Within r²SCAN+rVV10 shifted to the HSE06 gap, HgScF₅ (space group Immm) is found to have a direct-transition absorption onset at α = 1 × 10⁴ cm⁻¹ of 5.85 eV, a calculated energy difference ΔE (absorption onset minus band gap) of 0.97 eV, a direct-transition absorption onset at α = 10 × 10⁴ cm⁻¹ of 6.15 eV, an α$_{direct}$ at λ = 589 nm of 0.00 per μm and a theoretical maximum power conversion efficiency of a 0.5 μm thick solar cell from direct absorption of 0.0 %.
Within r2SCAN, Ga$_3$Pa$_3$RhRu$_2$ (space group P$\bar{6}$2m, No. 189) is found to have an average Pa Bader charge of 1.43 e, an average Ru Bader charge of -1.35 e, an average Rh Bader charge of -1.24 e and an average Ga Bader charge of -0.12 e.
Within r²SCAN+rVV10, C17H15NNiO5S (space group P-1) is found to have a cell volume per atom of 10.0 A^3/atom.
Within r²SCAN+rVV10, AgIr$_2$La$_4$ (space group R$\bar{3}$m, No. 166) is found to have a real part of the relative permittivity at 633 nm of -4.0 and an imaginary part of the dielectric constant at a wavelength of 633 nm of 13.
Al$_2$BaMgZn$_4$ (space group R$\bar{3}$m, No. 166) was studied in r2SCAN, where its density of states at the Fermi energy equals 0.34 per eV per atom.
Na2UBr6 (space group P-3m1) was studied in r²SCAN+U, where its main component V$_{zz}$ of the EFG tensor at Na equals 0.177 ×10²¹ V/m², its Na quadrupolar asymmetry parameter η$_Q$ equals 1, its magnitude of the Na quadrupole coupling constant equals 0.445 MHz and its highest-frequency Na NQR line equals 0.257 MHz.
Bi$_4$Ni$_2$Pd (space group C2/m, No. 12) was studied in r2SCAN, where its density of states at the Fermi energy equals 0.44 per eV per atom.
Cd2P3I (space group C2/c) was studied in r²SCAN shifted to the HSE06 gap, where its calculated energy difference ΔE (absorption onset minus band gap) equals 0.57 eV, its direct-transition absorption onset at α = 10 × 10⁴ cm⁻¹ equals 2.60 eV, its α$_{direct}$ at λ = 589 nm equals 0.00 per μm and its theoretical maximum power conversion efficiency of a 0.5 μm thick solar cell from direct absorption equals 11.2 %.
CaHfO$_6$Sc$_2$ (space group R3, No. 146) was studied in r2SCAN, where its cohesive energy E$_c$ including the spin-orbit interaction equals 7.02 eV/atom.
Within r²SCAN+rVV10 shifted to the HSE06 gap, yttrium monobromide (space group R$\bar{3}$m, No. 166) is found to have a calculated energy difference ΔE (absorption onset minus band gap) of 0.45 eV, a direct-transition absorption onset at α = 10 × 10⁴ cm⁻¹ of 1.20 eV, an α$_{direct}$ at λ = 589 nm of 24 per μm and a theoretical maximum power conversion efficiency of a 0.5 μm thick solar cell from direct absorption of 16.7 %.
Cr$_2$Ta (space group Fd$\bar{3}$m, No. 227) was studied in r2SCAN, where its real part of the relative permittivity at 633 nm equals 13 and its imaginary part of the dielectric constant at a wavelength of 633 nm equals 49.
Within GW (G0W0 from r²SCAN), CdO$_2$Zn (space group Pmn2$_1$, No. 31) is found to have a quasiparticle weight at the valence band maximum of 0.69 and a quasiparticle renormalization factor Z at the CBM of 0.76.
Within r2SCAN, HSiTh (space group Cmcm, No. 63) is found to have an interband imaginary permittivity ε″ at 0.5 eV of 44, an interband imaginary permittivity ε″ at 0.75 eV of 31, an interband imaginary permittivity ε″ at 1 eV of 25, an interband imaginary permittivity ε″ at 1.25 eV of 27, an interband imaginary permittivity ε″ at 1.5 eV of 22 and an interband imaginary permittivity ε″ at 2 eV of 11.
Within HSE06, NiPt5Te12 (space group C2/m) is found to have a maximum absolute local magnetic moment on Ni (atomic-sphere integration) of 1.01 μB.
CdNaPSe$_4$ (space group I$\bar{4}$, No. 82) was studied in r²SCAN+rVV10, where its nearest-neighbour P–Se distance equals 2.21 Å, its nearest-neighbour Cd–Se distance equals 2.64 Å and its nearest-neighbour Na–Se distance equals 2.82 Å.
SrNi2GeAs (space group I4mm) was studied in r2SCAN, where its nearest-neighbour Ni–Ge distance equals 2.35 Å, its nearest-neighbour Ni–As distance equals 2.36 Å and its nearest-neighbour Sr–As distance equals 3.26 Å.